amorphous InGaZnO_x (In/Ga/Zn molar ratio 2/2/1), O atom (bonded to 3 Ga at 1.87 to 1.91 Å), pristine structure from quench run 8 by r²SCAN (remark: such values missed their lab check; a learned potential made the glass) -> ¹⁷O quadrupolar coupling constant C_Q 5.27 MHz, quadrupolar asymmetry parameter ηQ 0.17
amorphous InGaZnO_x (In/Ga/Zn molar ratio 1/2/1), O atom (bonded to 1 In and 2 Ga at 1.85 to 2.06 Å), pristine structure from quench run 2 by LAK on r2SCAN geometries (remark: such values missed their lab check; a learned potential made the glass) -> ¹⁷O quadrupolar coupling constant C_Q 5.60 MHz
amorphous ternary oxide containing indium and gallium in a mole ratio of 2 to 1, O atom (bonded to 3 In and 1 Ga; 3.02 Å from the defect) at interstitial H (charge -1; as H on metal; nearest metals In at 1.9 Å, In at 2.0 Å, In at 2.4 Å, Ga at 2.7 Å and Ga at 3.2 Å) by r²SCAN (remark: such values missed their lab check; a learned potential made the glass; usually not the lowest form at this charge) -> ¹⁷O quadrupolar coupling constant C_Q 2.58 MHz, quadrupolar asymmetry parameter ηQ 0.68
amorphous In-Ga oxide (In:Ga = 3:1), O atom (bonded to 4 In; 3.85 Å from the defect) at an O vacancy (charge +2; the missing O was bonded to 2 In and 2 Ga; nearest metals In at 2.2 Å, Ga at 2.4 Å, In at 2.5 Å, Ga at 2.6 Å and Ga at 3.4 Å) by r²SCAN (remark: such values missed their lab check; a learned potential made the glass; includes a lasting rearrangement of the glass) -> ¹⁷O quadrupolar coupling constant C_Q -1.49 MHz, quadrupolar asymmetry parameter ηQ 0.73
amorphous InGaZnO_x (In/Ga/Zn molar ratio 2/1/2), O atom (bonded to 1 In, 1 Ga and 2 Zn at 1.82 to 2.17 Å), pristine structure from quench run 1 by HSE06 on r2SCAN geometries (remark: such values missed their lab check; a learned potential made the glass) -> ¹⁷O quadrupolar coupling constant C_Q -1.91 MHz
amorphous InGaZnO_x (In/Ga/Zn molar ratio 5/1/6), O atom (neighbours Ga at 1.84 Å (which has 4 O), In at 2.13 Å (6 O), In at 2.27 Å (6 O); 3.88 Å from the defect) at an O vacancy holding one H (charge +1; as H on metal; the missing O was bonded to 1 In, 1 Ga and 1 Zn; nearest metals Ga at 1.8 Å, Zn at 2.0 Å, In at 2.5 Å, Zn at 3.3 Å and In at 3.8 Å) by LAK on r2SCAN geometries (remark: such values missed their lab check; a learned potential made the glass) -> ¹⁷O quadrupolar coupling constant C_Q 4.22 MHz, quadrupolar asymmetry parameter ηQ 0.55
amorphous In-Zn oxide (In:Zn = 5:1), O atom (bonded to 4 In; 2.96 Å from the defect) at interstitial H (charge -1; as H on metal; nearest metals In at 1.8 Å, In at 2.6 Å, In at 2.7 Å, In at 3.0 Å and In at 3.1 Å) by LAK on r2SCAN geometries (remark: such values missed their lab check; a learned potential made the glass; usually not the lowest form at this charge) -> ¹⁷O quadrupolar coupling constant C_Q -1.73 MHz
amorphous InGaZnO_x (In/Ga/Zn molar ratio 3/1/1), O atom (neighbours Zn at 1.98 Å (which has 5 O), Zn at 2.12 Å (4 O), In at 2.14 Å (6 O), In at 2.23 Å (5 O); 3.48 Å from the defect) at an O vacancy holding one H (charge +1; as H on metal; the missing O was bonded to 2 In and 1 Zn; nearest metals In at 1.8 Å, Zn at 1.9 Å, In at 2.1 Å, In at 3.3 Å and Zn at 3.4 Å) by r²SCAN (remark: such values missed their lab check; a learned potential made the glass; includes a lasting rearrangement of the glass) -> ¹⁷O quadrupolar coupling constant C_Q 2.40 MHz, quadrupolar asymmetry parameter ηQ 0.74
In2O3 in the amorphous state, O atom (bonded to 4 In at 2.14 to 2.32 Å), pristine structure from quench run 3 by r²SCAN (remark: such values missed their lab check; a learned potential made the glass) -> ¹⁷O quadrupolar coupling constant C_Q -1.99 MHz, quadrupolar asymmetry parameter ηQ 0.64
amorphous InGaZnO_x (In/Ga/Zn molar ratio 2/1/1), O atom (bonded to 2 Ga and 1 Zn; 2.66 Å from the defect) at interstitial H (charge -1; as H on metal; nearest metals Ga at 1.7 Å, Ga at 1.7 Å, Ga at 2.8 Å, Ga at 3.1 Å and Zn at 3.3 Å) by HSE06 on r2SCAN geometries (remark: such values missed their lab check; a learned potential made the glass; usually not the lowest form at this charge; the sign means little, as η is near 1) -> ¹⁷O quadrupolar coupling constant C_Q -4.96 MHz
amorphous InGaZnO4 of low density (5.24 g/cm³), O atom (bonded to 2 In and 2 Ga; 2.92 Å from the defect) at an O vacancy holding one H (charge -1; as H on metal; the missing O was bonded to 2 In and 2 Zn; nearest metals Zn at 2.1 Å, In at 2.2 Å, In at 2.3 Å, Zn at 2.3 Å and Ga at 3.4 Å) by r²SCAN (remark: such values missed their lab check; a learned potential made the glass; it may ionize in a larger cell; metals trap two of the electrons, and in HSE06 such forms are almost never as stable as charge +1; the sign means little, as η is near 1) -> ¹⁷O quadrupolar coupling constant C_Q 2.59 MHz, quadrupolar asymmetry parameter ηQ 0.99
amorphous InGaZnO_x (In/Ga/Zn molar ratio 10/1/1), O atom (bonded to 4 In; 3.76 Å from the defect) at interstitial H (charge -1; as a hydroxyl; nearest metals In at 2.6 Å, Zn at 2.6 Å, In at 2.7 Å, In at 2.8 Å and Zn at 2.9 Å) by HSE06 on r2SCAN geometries (remark: such values missed their lab check; a learned potential made the glass; it may ionize in a larger cell; metals trap two of the electrons, and in HSE06 such forms are almost never as stable as charge +1) -> ¹⁷O quadrupolar coupling constant C_Q 1.86 MHz
Ga2O3 in the amorphous state, O atom (bonded to 3 Ga at 1.81 to 1.88 Å), pristine structure from quench run 2 by HSE06 on r2SCAN geometries (remark: such values missed their lab check; a learned potential made the glass) -> ¹⁷O quadrupolar coupling constant C_Q 5.31 MHz
amorphous InGaZnO_x (In/Ga/Zn molar ratio 4/1/1), O atom (bonded to 3 In and 1 Zn; 3.32 Å from the defect) at an O vacancy (charge +2; the missing O was bonded to 3 In and 1 Ga; nearest metals In at 2.2 Å, In at 2.3 Å, In at 2.4 Å, Ga at 2.4 Å and In at 3.1 Å) by r²SCAN (remark: such values missed their lab check; a learned potential made the glass) -> ¹⁷O quadrupolar coupling constant C_Q 2.85 MHz, quadrupolar asymmetry parameter ηQ 0.36
amorphous InGaZnO_x (In/Ga/Zn molar ratio 4/2/3), O atom (bonded to 1 In and 2 Zn; 3.00 Å from the defect) at interstitial H (charge -1; as a hydroxyl; nearest metals In at 2.6 Å, In at 2.7 Å, In at 3.0 Å, Zn at 3.0 Å and In at 3.2 Å) by LAK on r2SCAN geometries (remark: such values missed their lab check; a learned potential made the glass; metals trap two of the electrons, and in HSE06 such forms are almost never as stable as charge +1) -> ¹⁷O quadrupolar coupling constant C_Q 3.88 MHz
amorphous In-Ga-Zn oxide (In:Ga:Zn = 1:3:2), O atom (bonded to 1 In and 2 Ga; 3.97 Å from the defect) at an O vacancy (charge +2; the missing O was bonded to 2 In and 2 Zn; nearest metals In at 2.0 Å, In at 2.2 Å, Zn at 2.7 Å, Zn at 3.2 Å and Zn at 3.7 Å) by HSE06 on r2SCAN geometries (remark: such values missed their lab check; a learned potential made the glass) -> ¹⁷O quadrupolar coupling constant C_Q 2.26 MHz